Simulation summary

[RPBE] pseudomorphic Ta overlayer on V(100) (remark: the same calculation in r2SCAN+rVV10 missed its lab check on wetting; the slab's magnetism may be an artefact): energy per atom to add monolayer 1 from the unstrained bulk metal (negative if it wets) = 0.08 eV, energy per atom to add monolayer 2 from the unstrained bulk metal = 0.32 eV, energy per atom to add monolayer 3 from the unstrained bulk metal = 0.22 eV, change in surface energy from the first monolayer, against the bulk metal = 0.14 J/m², binding energy per atom of the first monolayer against free atoms (positive if bound) = 7.40 eV, energy per atom to bury the first monolayer under the substrate's top layer = 0.30 eV
[HSE06 on r2SCAN+rVV10 geometries] cubic zinc-blende Ga0.75Sc0.25N with 8.33% of the cations substituted by La, no applied stress, one SQS realization with cell contents Ga32Sc12La4N48 (remark: this method missed its lab check): theoretical band gap (counting any defect levels) = 2.98 eV